Compound; Space group; Case; Method; Density of states within about 0.2 eV of the Fermi energy [states/eV per atom]
GaPdY; Pnma, No. 62; (001) surface, 3.8 Å film; r²SCAN; 0.727